gaseous SeO2F2, name: difluorodioxoselenium; ωB97X-D3(BJ); Se(center)–O(ligand) distance 1.571 Å; Se(center)–F(ligand) distance 1.691 Å; θ_F-Se-F 94 deg; F–Se–O angle 108 deg; θ_O-Se-O 126 deg